DFT results

Na2PtCuAl4Ge2 (I4/mmm) by r2SCAN, at 300 K with vibrations => vibrationally corrected r²SCAN volume at room temperature 18.29 A^3/atom
Tl2V3HS6 (P63/mcm) by r2SCAN+rVV10 => average volume per atom 18.6 A^3/atom
Ba4Pu2HfO10 (P21/c) by r2SCAN+rVV10 => average volume per atom 16.6 A^3/atom
NbGeAs (P4/nmm) by DFT (r2SCAN) => K0 148 GPa
Ti7Si16TeO48 (P2) by r2SCANh => average volume per atom 11.7 A^3/atom
In7Ga16SbN24 (Pm) by hybrid DFT (HSE06) => E_f -0.27 eV atom⁻¹
Pt3Rh6Se16 (P3m1) by r2SCAN+rVV10 => volumetric mass density 8.47 g cm⁻³, formation energy ΔEcp relative to the most competing phases 52 meV atom⁻¹, cohesive energy of the solid 4.30 eV atom⁻¹, D(EF) 0.34 per eV per atom
W4As3S8 (P-3) by DFT (r2SCAN) => volumetric mass density 6.21 g cm⁻³, formation energy ΔEcp relative to the most competing phases 5 meV atom⁻¹, cohesive energy of the solid 4.98 eV atom⁻¹
(0001)-oriented Mg3In28CrN32 surface (P3m1), no spin by DFT (r2SCAN) (remark: may be polar) => specific surface energy 1.88 J/m2
Ba2Sr2HfZr3O12 (Pm), O vacancy by the study of a defect in HSE06 (with r2SCAN's lattice and size correction) => donor level below the CBM (HSE06) 0.69 eV
Tl2Ti2O7 (Fd-3m) by r2SCAN+U => average volume per atom 11.9 A^3/atom
BaHfTe3 (Cmcm) by DFT (r2SCAN) => magnetic moment 0.00 μB per atom
(102)-oriented CoNiPt2 surface (P4/mmm) by DFT (r2SCAN) (remark: on (102), O next to Ni, H to Pt) => DFT-r2SCAN reaction barrier for H2O dissociation starting from the free molecule and clean surface 0.22 eV, energy barrier for H2O dissociation from the molecularly adsorbed state (r²SCAN) 0.85 eV, r2SCAN saddle-point energy for H2O dissociation 0.22 eV
CoGe (cobalt monogermanide) (P-62m) by DFT (r2SCAN) => volumetric mass density 8.09 g cm⁻³, formation energy ΔEcp relative to the most competing phases 31 meV atom⁻¹, cohesive energy of the solid 4.38 eV atom⁻¹, D(EF) 0.27 per eV per atom [expt.: CoGe (Ni3Sn4 type, C2/m): density 8.24 g/cm³ (pycnometric)]
Ti3Te2O12 (P312) by DD-r2SCANH with spin-orbit coupling => calculated electronic band gap 4.35 eV
ZrW2O8 (zirconium tungstate) (P21/m) by G0W0 from r2SCAN (with r2SCAN's spin-orbit coupling added) => calculated lowest direct energy gap at the G0W0 level including spin–orbit interaction 4.12 eV, calculated energy of the minimum direct gap above Eg in G₀W₀ with SO coupling 1.01 eV